Relaxed structures from a DFT study of the reaction O-TaCl4* + H2O → O-TaCl3(OH)* + HCl (co-reactant's ligand exchange; following O-H* + TaCl5 → O-TaCl4* + HCl; the grafted Ta is bonded to one O of the surface; one surface proton has also moved) on amorphous Ta2O5 with 4.7 OH per nm²

They can include metastable forms, forms that only their symmetry keeps from distorting, and reference structures, such as a clean host or a free molecule. Many lattices were held, and may come from another functional. Learned potentials proposed many of the starting structures, and made any amorphous part.

A slab (4 Cl, 13 H, 67 O and 25 Ta atoms), relaxed in r2SCAN+rVV10 with the first 49 atoms held:
109
Lattice="11.1278 0 0 -0.443 11.4116 0 0 0 27.5" pbc="T T F"
H 3.724 9.519 6
H 2.882 7.387 6.176
O 2.842 9.295 6.318
O 2.924 6.495 6.567
H 0.595 9.244 6.573
H 1.854 0.684 7.546
O 0.745 9.534 7.479
H 6.773 5.905 7.679
O 9.882 7.999 7.74
O 7.698 6.181 7.752
O 4.599 10.292 7.785
O 2.536 0.328 8.125
O 4.84 5.154 8.054
Ta 2.679 9.712 8.248
Ta 3.183 6.081 8.387
O 7.596 0.341 8.471
O 9.711 10.951 8.577
H 5.228 4.592 8.747
O 1.61 5.16 8.701
O 10.525 2.332 8.774
O 10.202 5.142 8.752
Ta 9.133 6.652 8.841
O 3.209 7.957 8.753
Ta 5.841 0.005 9.033
O 1.934 2.64 8.963
Ta 10.502 9.309 9.037
O 4.866 1.625 9.154
Ta 9.224 1.087 9.33
Ta 0.372 3.85 9.551
O 7.918 2.576 9.663
O 1.227 9.526 9.707
Ta 3.028 1.444 9.814
O 8.508 8.423 9.819
O 3.427 10.754 9.916
O -0.254 7.551 10.128
O 3.652 5.792 10.381
O 8.093 5.994 10.474
O 5.946 4.169 10.618
O 5.814 10.594 10.649
Ta 7.89 4.029 10.814
O 9.86 3.814 10.904
O 9.649 0.663 11.041
O 5.704 8.032 10.97
O 10.435 9.963 11.014
O 1.763 1.004 11.234
O 3.557 2.826 11.165
O 1.224 3.877 11.188
Ta 7.494 7.897 11.373
O 2.809 8.551 11.393
Ta 4.333 4.616 11.552
Ta 0.803 8.46 11.553
Ta 4.351 9.55 11.608
Ta 0.22 0.016 12.22
O -0.061 2.042 12.521
O 1.36 6.788 12.47
O 7.738 9.38 12.489
O 8.007 3.551 12.602
O 3.747 11.117 12.638
Ta 1.942 2.696 12.702
O 1.016 10.004 12.693
O 10.327 8.068 12.792
O 10.026 5.44 12.949
O 5.394 5.534 12.854
Ta 10.042 3.597 12.996
O 2.939 4.592 12.955
O 7.752 6.813 12.992
O 4.81 8.869 13.34
O 1.574 0.867 13.709
O 9.746 11.095 13.723
O 3.502 2.285 13.776
O 0.809 3.9 13.836
Ta 1.757 5.846 14.007
Ta 9.678 6.961 14.128
Ta 3.415 0.352 14.227
Ta 8.235 10.136 14.198
O 6.805 11.325 14.227
Ta 6.555 5.883 14.297
O 2.983 7.038 14.714
O 9.434 3.134 14.757
O 0.179 6.505 14.987
O 8.709 8.43 14.978
O 2.905 9.954 15.009
O 8.366 5.626 15.132
Ta 4.213 8.579 15.132
O 6.318 4.174 15.153
O 5.674 7.105 15.279
H 2.976 3.707 15.364
O 4.861 0.77 15.451
O 2.598 4.546 15.688
Ta 7.994 3.646 15.879
O 5.467 9.714 15.951
Ta 6.531 0.173 16.101
H 1.352 0.757 16.101
O 2.306 0.894 16.173
O 7.425 1.915 16.248
O 8.046 10.637 16.215
H 3.257 4.916 16.305
H 8.187 9.933 16.859
H 2.622 0.463 16.976
O 3.787 7.96 17.143
O 8.466 4.226 17.601
Cl 4.804 5.03 17.932
O 6.302 0.077 17.974
H 8.247 5.082 17.994
Cl 6.894 7.404 18.413
Ta 4.546 7.296 18.595
H 5.644 10.79 18.606
Cl 4.704 9.226 19.929
Cl 2.835 6.59 19.964

A slab (4 Cl, 13 H, 67 O and 25 Ta atoms), relaxed in r2SCAN+rVV10 with the first 49 atoms held:
109
Lattice="11.1278 0 0 -0.443 11.4116 0 0 0 27.5" pbc="T T F"
H 3.724 9.519 6
H 2.882 7.387 6.176
O 2.842 9.295 6.318
O 2.924 6.495 6.567
H 0.595 9.244 6.573
H 1.854 0.684 7.546
O 0.745 9.534 7.479
H 6.773 5.905 7.679
O 9.882 7.999 7.74
O 7.698 6.181 7.752
O 4.599 10.292 7.785
O 2.536 0.328 8.125
O 4.84 5.154 8.054
Ta 2.679 9.712 8.248
Ta 3.183 6.081 8.387
O 7.596 0.341 8.471
O 9.711 10.951 8.577
H 5.228 4.592 8.747
O 1.61 5.16 8.701
O 10.525 2.332 8.774
O 10.202 5.142 8.752
Ta 9.133 6.652 8.841
O 3.209 7.957 8.753
Ta 5.841 0.005 9.033
O 1.934 2.64 8.963
Ta 10.502 9.309 9.037
O 4.866 1.625 9.154
Ta 9.224 1.087 9.33
Ta 0.372 3.85 9.551
O 7.918 2.576 9.663
O 1.227 9.526 9.707
Ta 3.028 1.444 9.814
O 8.508 8.423 9.819
O 3.427 10.754 9.916
O -0.254 7.551 10.128
O 3.652 5.792 10.381
O 8.093 5.994 10.474
O 5.946 4.169 10.618
O 5.814 10.594 10.649
Ta 7.89 4.029 10.814
O 9.86 3.814 10.904
O 9.649 0.663 11.041
O 5.704 8.032 10.97
O 10.435 9.963 11.014
O 1.763 1.004 11.234
O 3.557 2.826 11.165
O 1.224 3.877 11.188
Ta 7.494 7.897 11.373
O 2.809 8.551 11.393
Ta 0.808 8.461 11.542
Ta 4.334 4.613 11.555
Ta 4.372 9.524 11.598
Ta 0.234 0.014 12.214
O 1.311 6.761 12.422
O -0.059 2.035 12.549
O 7.72 9.394 12.484
O 3.801 11.215 12.52
O 7.997 3.518 12.589
Ta 1.932 2.721 12.716
O 1.028 10.009 12.685
O 10.308 8.069 12.78
O 2.92 4.612 12.942
O 5.393 5.514 12.878
Ta 10.021 3.587 13
O 9.976 5.43 12.972
O 7.726 6.826 13.005
O 4.789 8.956 13.333
O 1.614 0.877 13.738
O 9.755 11.085 13.71
O 3.507 2.337 13.768
O 0.787 3.92 13.839
Ta 1.739 5.868 13.981
Ta 3.466 0.367 14.089
Ta 9.659 6.977 14.123
O 7.262 0.006 14.208
Ta 8.232 10.163 14.183
Ta 6.518 5.927 14.336
O 2.963 7.116 14.574
O 9.361 3.123 14.746
O 2.875 10.06 14.948
O 0.166 6.527 14.971
O 8.696 8.464 14.965
O 6.275 4.236 15.225
O 8.336 5.655 15.164
Ta 4.128 8.62 15.178
O 5.623 7.189 15.261
O 4.811 0.817 15.432
H 3.154 3.871 15.351
O 2.678 4.658 15.671
Ta 7.964 3.653 15.902
O 5.441 9.774 15.94
Ta 6.486 0.191 16.019
O 8.032 10.694 16.172
O 7.333 1.958 16.352
H 3.25 5.077 16.35
H 8.229 10.038 16.849
O 3.491 8.184 16.989
O 8.532 4.2 17.608
H 8.817 5.078 17.878
Cl 4.65 5.672 18.033
O 5.879 11.33 17.971
H 5.4 9.739 18.459
H 6.598 0.597 18.595
Cl 1.45 6.424 18.694
Ta 3.404 7.63 18.742
O 5.278 8.829 18.85
Cl 2.321 9.56 19.465
H 5.589 8.856 19.764
Cl 4.182 7.142 20.932

A slab (4 Cl, 13 H, 67 O and 25 Ta atoms), relaxed in r2SCAN+rVV10 with the first 49 atoms held:
109
Lattice="11.1278 0 0 -0.443 11.4116 0 0 0 27.5" pbc="T T F"
H 3.724 9.519 6
H 2.882 7.387 6.176
O 2.842 9.295 6.318
O 2.924 6.495 6.567
H 0.595 9.244 6.573
H 1.854 0.684 7.546
O 0.745 9.534 7.479
H 6.773 5.905 7.679
O 9.882 7.999 7.74
O 7.698 6.181 7.752
O 4.599 10.292 7.785
O 2.536 0.328 8.125
O 4.84 5.154 8.054
Ta 2.679 9.712 8.248
Ta 3.183 6.081 8.387
O 7.596 0.341 8.471
O 9.711 10.951 8.577
H 5.228 4.592 8.747
O 1.61 5.16 8.701
O 10.525 2.332 8.774
O 10.202 5.142 8.752
Ta 9.133 6.652 8.841
O 3.209 7.957 8.753
Ta 5.841 0.005 9.033
O 1.934 2.64 8.963
Ta 10.502 9.309 9.037
O 4.866 1.625 9.154
Ta 9.224 1.087 9.33
Ta 0.372 3.85 9.551
O 7.918 2.576 9.663
O 1.227 9.526 9.707
Ta 3.028 1.444 9.814
O 8.508 8.423 9.819
O 3.427 10.754 9.916
O -0.254 7.551 10.128
O 3.652 5.792 10.381
O 8.093 5.994 10.474
O 5.946 4.169 10.618
O 5.814 10.594 10.649
Ta 7.89 4.029 10.814
O 9.86 3.814 10.904
O 9.649 0.663 11.041
O 5.704 8.032 10.97
O 10.435 9.963 11.014
O 1.763 1.004 11.234
O 3.557 2.826 11.165
O 1.224 3.877 11.188
Ta 7.494 7.897 11.373
O 2.809 8.551 11.393
Ta 4.334 4.619 11.557
Ta 0.799 8.462 11.552
Ta 4.354 9.54 11.608
Ta 0.217 0.02 12.22
O -0.057 2.044 12.514
O 1.352 6.788 12.462
O 7.724 9.385 12.492
O 8.011 3.554 12.604
O 3.742 11.093 12.633
Ta 1.956 2.69 12.699
O 1.013 10.008 12.695
O 5.392 5.557 12.84
O 10.312 8.067 12.775
Ta 10.042 3.593 12.997
O 2.948 4.576 12.98
O 10.052 5.434 12.954
O 7.755 6.808 12.983
O 4.815 8.863 13.349
O 1.555 0.868 13.724
O 3.538 2.222 13.696
O 9.741 11.097 13.726
O 0.818 3.885 13.856
Ta 1.733 5.834 13.998
Ta 9.669 6.965 14.121
Ta 3.394 0.331 14.21
Ta 8.227 10.143 14.194
O 6.808 11.353 14.236
Ta 6.557 5.882 14.293
O 3.007 6.992 14.684
O 9.441 3.125 14.754
O 0.173 6.544 14.977
O 8.704 8.435 14.967
O 2.887 9.918 14.993
O 6.309 4.16 15.112
O 8.363 5.623 15.121
Ta 4.187 8.543 15.126
O 5.693 7.117 15.275
O 4.819 0.737 15.463
H 2.218 3.727 15.846
O 2.322 4.687 15.845
Ta 7.967 3.609 15.853
O 5.42 9.7 16.006
Ta 6.486 0.117 16.091
H 1.346 0.632 16.107
O 2.277 0.88 16.176
O 7.418 1.884 16.204
O 8.008 10.592 16.221
H 3.102 4.901 16.398
H 8.126 9.853 16.831
H 2.647 0.462 16.965
O 3.756 7.902 17.111
O 8.394 4.186 17.593
Cl 4.721 4.934 17.839
H 8.164 5.059 17.945
O 6.326 0.184 17.988
Cl 6.852 7.225 18.417
H 6.775 0.723 18.644
Ta 4.491 7.215 18.57
Cl 2.739 6.459 19.865
Cl 4.672 9.086 19.907

A slab (4 Cl, 13 H, 67 O and 25 Ta atoms), relaxed in r2SCAN+rVV10 with the first 49 atoms held:
109
Lattice="11.1278 0 0 -0.443 11.4116 0 0 0 27.5" pbc="T T F"
H 3.724 9.519 6
H 2.882 7.387 6.176
O 2.842 9.295 6.318
O 2.924 6.495 6.567
H 0.595 9.244 6.573
H 1.854 0.684 7.546
O 0.745 9.534 7.479
H 6.773 5.905 7.679
O 9.882 7.999 7.74
O 7.698 6.181 7.752
O 4.599 10.292 7.785
O 2.536 0.328 8.125
O 4.84 5.154 8.054
Ta 2.679 9.712 8.248
Ta 3.183 6.081 8.387
O 7.596 0.341 8.471
O 9.711 10.951 8.577
H 5.228 4.592 8.747
O 1.61 5.16 8.701
O 10.525 2.332 8.774
O 10.202 5.142 8.752
Ta 9.133 6.652 8.841
O 3.209 7.957 8.753
Ta 5.841 0.005 9.033
O 1.934 2.64 8.963
Ta 10.502 9.309 9.037
O 4.866 1.625 9.154
Ta 9.224 1.087 9.33
Ta 0.372 3.85 9.551
O 7.918 2.576 9.663
O 1.227 9.526 9.707
Ta 3.028 1.444 9.814
O 8.508 8.423 9.819
O 3.427 10.754 9.916
O -0.254 7.551 10.128
O 3.652 5.792 10.381
O 8.093 5.994 10.474
O 5.946 4.169 10.618
O 5.814 10.594 10.649
Ta 7.89 4.029 10.814
O 9.86 3.814 10.904
O 9.649 0.663 11.041
O 5.704 8.032 10.97
O 10.435 9.963 11.014
O 1.763 1.004 11.234
O 3.557 2.826 11.165
O 1.224 3.877 11.188
Ta 7.494 7.897 11.373
O 2.809 8.551 11.393
Ta 4.332 4.616 11.556
Ta 0.802 8.463 11.551
Ta 4.354 9.543 11.604
Ta 0.218 0.018 12.222
O -0.057 2.043 12.52
O 1.353 6.793 12.466
O 7.731 9.381 12.488
O 8.011 3.553 12.604
O 3.747 11.098 12.634
Ta 1.954 2.693 12.702
O 1.012 10.005 12.698
O 5.394 5.541 12.847
O 10.312 8.067 12.776
Ta 10.043 3.593 12.996
O 2.944 4.584 12.977
O 10.044 5.434 12.958
O 7.752 6.808 12.988
O 4.81 8.857 13.338
O 1.566 0.867 13.723
O 3.539 2.237 13.7
O 9.736 11.099 13.72
O 0.816 3.888 13.856
Ta 1.742 5.846 14.004
Ta 9.671 6.969 14.121
Ta 3.41 0.343 14.213
Ta 8.226 10.139 14.197
O 6.789 11.32 14.227
Ta 6.554 5.879 14.296
O 3.003 7.002 14.702
O 9.435 3.123 14.757
O 0.171 6.542 14.98
O 8.701 8.434 14.976
O 2.897 9.939 15.005
O 6.319 4.167 15.142
O 8.366 5.621 15.126
Ta 4.209 8.57 15.125
O 5.681 7.102 15.283
O 4.841 0.758 15.46
H 2.278 3.711 15.816
O 2.342 4.675 15.841
Ta 7.99 3.637 15.871
O 5.458 9.703 15.952
Ta 6.517 0.167 16.099
H 1.379 0.665 16.149
O 2.307 0.935 16.178
O 7.411 1.908 16.244
O 8.037 10.639 16.214
H 3.124 4.905 16.379
H 8.182 9.932 16.854
H 2.71 0.554 16.97
O 3.775 7.938 17.133
O 8.464 4.215 17.595
Cl 4.745 4.981 17.874
O 6.288 0.06 17.974
H 8.242 5.072 17.984
Cl 6.875 7.314 18.413
Ta 4.525 7.247 18.576
H 5.641 10.76 18.596
Cl 2.81 6.544 19.942
Cl 4.706 9.168 19.919

A slab (4 Cl, 11 H, 66 O and 25 Ta atoms), relaxed in r2SCAN+rVV10 with the first 49 atoms held:
106
Lattice="11.1278 0 0 -0.443 11.4116 0 0 0 27.5" pbc="T T F"
H 3.724 9.519 6
H 2.882 7.387 6.176
O 2.842 9.295 6.318
O 2.924 6.495 6.567
H 0.595 9.244 6.573
H 1.854 0.684 7.546
O 0.745 9.534 7.479
H 6.773 5.905 7.679
O 9.882 7.999 7.74
O 7.698 6.181 7.752
O 4.599 10.292 7.785
O 2.536 0.328 8.125
O 4.84 5.154 8.054
Ta 2.679 9.712 8.248
Ta 3.183 6.081 8.387
O 7.596 0.341 8.471
O 9.711 10.951 8.577
H 5.228 4.592 8.747
O 1.61 5.16 8.701
O 10.525 2.332 8.774
O 10.202 5.142 8.752
Ta 9.133 6.652 8.841
O 3.209 7.957 8.753
Ta 5.841 0.005 9.033
O 1.934 2.64 8.963
Ta 10.502 9.309 9.037
O 4.866 1.625 9.154
Ta 9.224 1.087 9.33
Ta 0.372 3.85 9.551
O 7.918 2.576 9.663
O 1.227 9.526 9.707
Ta 3.028 1.444 9.814
O 8.508 8.423 9.819
O 3.427 10.754 9.916
O -0.254 7.551 10.128
O 3.652 5.792 10.381
O 8.093 5.994 10.474
O 5.946 4.169 10.618
O 5.814 10.594 10.649
Ta 7.89 4.029 10.814
O 9.86 3.814 10.904
O 9.649 0.663 11.041
O 5.704 8.032 10.97
O 10.435 9.963 11.014
O 1.763 1.004 11.234
O 3.557 2.826 11.165
O 1.224 3.877 11.188
Ta 7.494 7.897 11.373
O 2.809 8.551 11.393
Ta 0.798 8.467 11.548
Ta 4.331 4.616 11.557
Ta 4.372 9.511 11.582
Ta 0.206 0.018 12.233
O 1.337 6.79 12.449
O -0.048 2.039 12.538
O 7.713 9.382 12.485
O 8.008 3.54 12.599
O 3.795 11.126 12.555
Ta 1.956 2.7 12.709
O 1.022 10.021 12.691
O 5.382 5.569 12.836
O 10.305 8.071 12.769
Ta 10.036 3.593 13.002
O 2.939 4.582 12.982
O 10.028 5.433 12.97
O 7.746 6.811 12.982
O 4.794 8.874 13.337
O 3.554 2.218 13.655
O 9.692 11.106 13.7
O 1.577 0.869 13.785
O 0.808 3.895 13.861
Ta 1.719 5.849 13.994
Ta 3.42 0.299 14.104
Ta 9.652 6.985 14.12
Ta 8.177 10.161 14.202
O 6.7 11.3 14.213
Ta 6.531 5.91 14.296
O 2.993 6.999 14.671
O 9.414 3.141 14.76
O 0.157 6.566 14.968
O 8.674 8.455 14.958
O 2.843 9.945 14.957
O 6.28 4.2 15.127
O 8.338 5.639 15.125
Ta 4.161 8.577 15.124
O 5.663 7.144 15.274
O 4.705 0.746 15.479
Ta 7.948 3.649 15.854
O 2.256 4.746 15.871
H 2.001 3.822 15.97
O 5.376 9.725 15.977
Ta 6.42 0.187 16.087
O 7.325 1.925 16.174
O 7.956 10.672 16.196
H 3.04 4.916 16.432
H 8.159 10.026 16.882
O 3.712 7.922 17.103
O 8.396 4.199 17.589
Cl 4.668 4.976 17.854
O 6.26 0.118 17.964
H 8.101 5.009 18.029
Cl 6.807 7.274 18.426
Ta 4.456 7.25 18.562
H 5.562 10.831 18.582
Cl 2.752 6.55 19.934
Cl 4.643 9.188 19.867

A slab (4 Cl, 11 H, 66 O and 25 Ta atoms), relaxed in r2SCAN+rVV10 with the first 49 atoms held:
106
Lattice="11.1278 0 0 -0.443 11.4116 0 0 0 27.5" pbc="T T F"
H 3.724 9.519 6
H 2.882 7.387 6.176
O 2.842 9.295 6.318
O 2.924 6.495 6.567
H 0.595 9.244 6.573
H 1.854 0.684 7.546
O 0.745 9.534 7.479
H 6.773 5.905 7.679
O 9.882 7.999 7.74
O 7.698 6.181 7.752
O 4.599 10.292 7.785
O 2.536 0.328 8.125
O 4.84 5.154 8.054
Ta 2.679 9.712 8.248
Ta 3.183 6.081 8.387
O 7.596 0.341 8.471
O 9.711 10.951 8.577
H 5.228 4.592 8.747
O 1.61 5.16 8.701
O 10.525 2.332 8.774
O 10.202 5.142 8.752
Ta 9.133 6.652 8.841
O 3.209 7.957 8.753
Ta 5.841 0.005 9.033
O 1.934 2.64 8.963
Ta 10.502 9.309 9.037
O 4.866 1.625 9.154
Ta 9.224 1.087 9.33
Ta 0.372 3.85 9.551
O 7.918 2.576 9.663
O 1.227 9.526 9.707
Ta 3.028 1.444 9.814
O 8.508 8.423 9.819
O 3.427 10.754 9.916
O -0.254 7.551 10.128
O 3.652 5.792 10.381
O 8.093 5.994 10.474
O 5.946 4.169 10.618
O 5.814 10.594 10.649
Ta 7.89 4.029 10.814
O 9.86 3.814 10.904
O 9.649 0.663 11.041
O 5.704 8.032 10.97
O 10.435 9.963 11.014
O 1.763 1.004 11.234
O 3.557 2.826 11.165
O 1.224 3.877 11.188
Ta 7.494 7.897 11.373
O 2.809 8.551 11.393
Ta 4.332 4.615 11.553
Ta 0.8 8.461 11.551
Ta 4.368 9.52 11.586
Ta 0.214 0.014 12.23
O -0.056 2.036 12.543
O 1.346 6.782 12.457
O 7.722 9.381 12.486
O 8.002 3.533 12.596
O 3.801 11.165 12.555
Ta 1.937 2.706 12.708
O 1.025 10.013 12.686
O 5.384 5.556 12.846
O 10.323 8.069 12.788
Ta 10.032 3.597 13.005
O 2.931 4.6 12.95
O 9.998 5.439 12.959
O 7.743 6.819 12.989
O 4.778 8.9 13.342
O 9.713 11.098 13.705
O 1.597 0.866 13.753
O 3.508 2.296 13.758
O 0.799 3.913 13.833
Ta 1.741 5.853 14.003
Ta 3.446 0.332 14.116
Ta 9.662 6.974 14.128
Ta 8.196 10.157 14.203
O 6.736 11.315 14.215
Ta 6.527 5.922 14.301
O 2.947 7.07 14.699
O 9.41 3.164 14.762
O 0.163 6.509 14.981
O 8.685 8.449 14.962
O 2.852 10.001 14.979
O 8.334 5.653 15.136
Ta 4.158 8.61 15.142
O 6.279 4.217 15.153
H 3.071 3.761 15.304
O 5.637 7.157 15.261
O 4.758 0.783 15.465
O 2.635 4.56 15.657
Ta 7.958 3.675 15.873
O 5.396 9.747 15.967
Ta 6.46 0.205 16.091
O 7.354 1.945 16.192
O 7.98 10.671 16.198
H 3.252 4.934 16.315
H 8.178 10.027 16.887
O 3.739 7.973 17.125
O 8.414 4.23 17.602
Cl 4.77 5.057 17.941
O 6.288 0.129 17.962
H 8.149 5.051 18.039
Cl 6.856 7.426 18.396
Ta 4.508 7.332 18.589
H 5.596 10.853 18.597
Cl 4.677 9.27 19.898
Cl 2.814 6.629 19.973

A slab (3 Cl, 12 H, 67 O and 25 Ta atoms), relaxed in r2SCAN+rVV10 with the first 49 atoms held:
107
Lattice="11.1278 0 0 -0.443 11.4116 0 0 0 27.5" pbc="T T F"
H 3.724 9.519 6
H 2.882 7.387 6.176
O 2.842 9.295 6.318
O 2.924 6.495 6.567
H 0.595 9.244 6.573
H 1.854 0.684 7.546
O 0.745 9.534 7.479
H 6.773 5.905 7.679
O 9.882 7.999 7.74
O 7.698 6.181 7.752
O 4.599 10.292 7.785
O 2.536 0.328 8.125
O 4.84 5.154 8.054
Ta 2.679 9.712 8.248
Ta 3.183 6.081 8.387
O 7.596 0.341 8.471
O 9.711 10.951 8.577
H 5.228 4.592 8.747
O 1.61 5.16 8.701
O 10.525 2.332 8.774
O 10.202 5.142 8.752
Ta 9.133 6.652 8.841
O 3.209 7.957 8.753
Ta 5.841 0.005 9.033
O 1.934 2.64 8.963
Ta 10.502 9.309 9.037
O 4.866 1.625 9.154
Ta 9.224 1.087 9.33
Ta 0.372 3.85 9.551
O 7.918 2.576 9.663
O 1.227 9.526 9.707
Ta 3.028 1.444 9.814
O 8.508 8.423 9.819
O 3.427 10.754 9.916
O -0.254 7.551 10.128
O 3.652 5.792 10.381
O 8.093 5.994 10.474
O 5.946 4.169 10.618
O 5.814 10.594 10.649
Ta 7.89 4.029 10.814
O 9.86 3.814 10.904
O 9.649 0.663 11.041
O 5.704 8.032 10.97
O 10.435 9.963 11.014
O 1.763 1.004 11.234
O 3.557 2.826 11.165
O 1.224 3.877 11.188
Ta 7.494 7.897 11.373
O 2.809 8.551 11.393
Ta 0.802 8.465 11.544
Ta 4.326 4.604 11.557
Ta 4.37 9.517 11.584
Ta 0.212 0.015 12.229
O 1.322 6.79 12.439
O -0.049 2.037 12.535
O 7.712 9.384 12.484
O 3.793 11.15 12.543
O 8.004 3.549 12.603
Ta 1.949 2.708 12.714
O 1.02 10.019 12.693
O 10.291 8.078 12.754
O 5.4 5.451 12.907
Ta 10.041 3.597 12.989
O 2.924 4.593 12.968
O 10.029 5.438 12.963
O 7.73 6.809 12.991
O 4.792 8.901 13.33
O 3.559 2.246 13.654
O 9.701 11.101 13.698
O 1.588 0.88 13.782
O 0.797 3.9 13.858
Ta 1.727 5.861 13.994
Ta 3.436 0.33 14.097
Ta 9.658 6.994 14.108
Ta 8.183 10.162 14.198
O 6.719 11.321 14.21
Ta 6.537 5.91 14.331
O 3.017 7.017 14.613
O 9.413 3.108 14.741
O 0.161 6.592 14.959
O 8.674 8.455 14.96
O 2.838 9.981 14.954
O 8.375 5.611 15.112
Ta 4.146 8.615 15.13
O 5.686 7.195 15.246
O 6.279 4.319 15.409
O 4.724 0.774 15.472
Ta 8.032 3.666 15.899
O 2.239 4.799 15.858
H 1.864 3.932 16.045
O 5.39 9.75 15.951
Ta 6.439 0.213 16.075
O 7.316 1.964 16.179
O 7.977 10.701 16.188
H 3.041 4.967 16.442
H 5.062 4.811 16.837
H 8.2 10.079 16.888
O 3.672 7.95 17.038
O 4.337 5.26 17.307
O 8.73 4.056 17.587
O 6.275 0.088 17.956
H 8.404 4.741 18.188
Cl 6.757 6.531 18.283
Ta 4.411 6.931 18.31
H 5.61 10.745 18.517
Cl 2.762 6.202 19.707
Cl 4.978 8.738 19.727

A slab (3 Cl, 12 H, 67 O and 25 Ta atoms), relaxed in r2SCAN+rVV10 with the first 49 atoms held:
107
Lattice="11.1278 0 0 -0.443 11.4116 0 0 0 27.5" pbc="T T F"
H 3.724 9.519 6
H 2.882 7.387 6.176
O 2.842 9.295 6.318
O 2.924 6.495 6.567
H 0.595 9.244 6.573
H 1.854 0.684 7.546
O 0.745 9.534 7.479
H 6.773 5.905 7.679
O 9.882 7.999 7.74
O 7.698 6.181 7.752
O 4.599 10.292 7.785
O 2.536 0.328 8.125
O 4.84 5.154 8.054
Ta 2.679 9.712 8.248
Ta 3.183 6.081 8.387
O 7.596 0.341 8.471
O 9.711 10.951 8.577
H 5.228 4.592 8.747
O 1.61 5.16 8.701
O 10.525 2.332 8.774
O 10.202 5.142 8.752
Ta 9.133 6.652 8.841
O 3.209 7.957 8.753
Ta 5.841 0.005 9.033
O 1.934 2.64 8.963
Ta 10.502 9.309 9.037
O 4.866 1.625 9.154
Ta 9.224 1.087 9.33
Ta 0.372 3.85 9.551
O 7.918 2.576 9.663
O 1.227 9.526 9.707
Ta 3.028 1.444 9.814
O 8.508 8.423 9.819
O 3.427 10.754 9.916
O -0.254 7.551 10.128
O 3.652 5.792 10.381
O 8.093 5.994 10.474
O 5.946 4.169 10.618
O 5.814 10.594 10.649
Ta 7.89 4.029 10.814
O 9.86 3.814 10.904
O 9.649 0.663 11.041
O 5.704 8.032 10.97
O 10.435 9.963 11.014
O 1.763 1.004 11.234
O 3.557 2.826 11.165
O 1.224 3.877 11.188
Ta 7.494 7.897 11.373
O 2.809 8.551 11.393
Ta 0.802 8.466 11.544
Ta 4.327 4.604 11.557
Ta 4.37 9.517 11.586
Ta 0.212 0.015 12.229
O 1.322 6.789 12.438
O -0.048 2.037 12.534
O 7.712 9.384 12.484
O 3.792 11.149 12.544
O 8.004 3.55 12.602
Ta 1.949 2.708 12.715
O 1.02 10.019 12.693
O 10.292 8.079 12.755
O 5.4 5.45 12.908
Ta 10.043 3.598 12.985
O 2.924 4.592 12.969
O 10.028 5.439 12.961
O 7.73 6.809 12.991
O 4.79 8.899 13.331
O 3.56 2.244 13.652
O 9.7 11.101 13.698
O 1.587 0.881 13.782
O 0.795 3.901 13.857
Ta 1.728 5.861 13.993
Ta 3.435 0.33 14.098
Ta 9.658 6.993 14.108
Ta 8.183 10.162 14.198
O 6.718 11.321 14.209
Ta 6.538 5.908 14.332
O 3.019 7.016 14.612
O 9.412 3.102 14.735
O 0.16 6.592 14.959
O 8.673 8.455 14.959
O 2.838 9.98 14.958
O 8.377 5.608 15.111
Ta 4.146 8.615 15.133
O 5.687 7.194 15.245
O 6.283 4.318 15.41
O 4.723 0.774 15.472
Ta 8.038 3.664 15.896
O 2.231 4.804 15.863
O 5.39 9.75 15.952
Ta 6.439 0.214 16.074
H 1.82 3.962 16.083
O 7.314 1.965 16.178
O 7.978 10.703 16.187
H 3.035 4.968 16.446
H 5.059 4.798 16.826
H 8.2 10.081 16.888
O 3.677 7.942 17.04
O 4.34 5.255 17.297
O 8.763 4.04 17.577
O 6.278 0.091 17.955
H 8.446 4.709 18.197
Cl 6.776 6.5 18.263
Ta 4.434 6.922 18.302
H 5.618 10.744 18.514
Cl 2.815 6.198 19.734
Cl 5.029 8.735 19.702
